DFT results

Formula; System; Method; Remark; Result
amorphous SiO2 slab terminated by 4.1 F per nm²; reaction Ru(tmm)(CO)3 → Ru(tmm)(CO)2* + CO (Ru(tmm)(CO)3 = tricarbonyl(trimethylenemethane)ruthenium), 1.45 nm² supercell; ωB97M-V//r2SCAN+rVV10; "r2SCAN+rVV10 missed its lab check on barriers; a lower path may exist; one patch of a glass that a learned potential made; the slab has a lower form"; "activation energy from the adsorbed state 1.97 eV; ΔE‡ relative to the separated reactants 1.23 eV"
Ru (0001), bare; reaction butanal → C4H7O* + H* (by C-H scission), 1.01 nm² supercell; optB88-vdW//r2SCAN+rVV10; r2SCAN+rVV10 missed its lab check on barriers; "activation energy from the adsorbed state 0.22 eV; ΔE‡ relative to the separated reactants -1.06 eV"
Si(111) whose top-layer Si atoms each carry one H; etch step (*Si)SiH2Cl + HF(g) → *SiH + SiH2ClF(g) (HF breaking the last Si-Si back bond), 1.15 nm² surface cell; ωB97M-V//r2SCAN+rVV10; r2SCAN+rVV10 missed its lab check on barriers; "activation barrier relative to the adsorbed state 1.70 eV; saddle-point energy relative to the separated reactants 1.48 eV; reverse barrier height referenced to the adsorbed products 2.78 eV"
TiN(111) with a full monolayer of O at the next-layer N lattice sites and 1/3 ML H bonded to O; reaction O-H* + WF6 → O-WF5* + HF, 0.93 nm² supercell; r2SCAN+rVV10; "this method missed its lab check on barriers; crowded by its periodic images; the adsorbed molecule is an ion"; activation energy from the adsorbed state 0.63 eV
amorphous TiO2 with 4.1 OH per nm²; reaction O-H* + HfCp2Me2 → O-Hf(C5H5)2Me* + CH4 (HfCp2Me2 = bis(cyclopentadienyl)dimethylhafnium), 1.46 nm² cell; rev-vdW-DF2//r2SCAN+rVV10; "r2SCAN+rVV10 missed its lab check on barriers; one patch of a glass that a learned potential made"; "activation energy from the adsorbed state 0.26 eV; ΔE‡ relative to the separated reactants -0.65 eV"
H-covered Si(001)-2×1; reaction SnCl2(g) + H* → SnHCl2* (insertion in a surface bond) at a surface Ge atom next to Si, 2.36 nm² cell; HSE06-D3(BJ)//r2SCAN+rVV10; not checked against measurements; "energy barrier relative to the adsorbed reactants 1.47 eV; saddle-point energy relative to the reactant asymptote 0.64 eV; activation barrier for the reverse reaction 1.53 eV; overall E_a (max. rise from any state to a later state) 1.47 eV"
amorphous Si3N4 with 4.3 NH2 and 4.3 NH per nm²; reaction N-H* + Mo(cht)(CO)3 → N-Mo(CO)3(cht·H)* (Mo(cht)(CO)3 = tricarbonyl(cycloheptatriene)molybdenum), 1.16 nm² cell; rev-vdW-DF2//r2SCAN+rVV10; "r2SCAN+rVV10 missed its lab check on barriers; a higher saddle may lie on the way; a lower path may exist; its edge-sharing tetrahedra may be unusually reactive; one patch of a glass that a learned potential made; the slab has a lower form"; "activation energy from the adsorbed state 1.71 eV; ΔE‡ relative to the separated reactants 0.93 eV"
H/Ge(001)-(2×1) with ε∥ = −1.5%; reaction H* + H* → H2(g) (recombinative desorption) with one atom from each of two neighbouring top atoms that aren't dimerised (GeH-H and GeH-H), 2.48 nm² surface cell; r2SCAN+rVV10; "this method missed its lab check on barriers; a lower path may exist"; "energy barrier 2.11 eV; reverse activation energy from an intermediate 2.18 eV"